DFT results

compound, symmetry, theory, formation energy [eV/atom]
cesium manganese selenide Cs2MnSe2, #84, r2SCAN+rVV10, -1.2
lanthanum iridium oxide La2Ir2O7, #58, r²SCAN, -2.1
magnesium hafnium oxide Mg2HfO4, #139, HSE06, -3.0
LaPd2Sn intermetallic, #51, r²SCAN, -0.9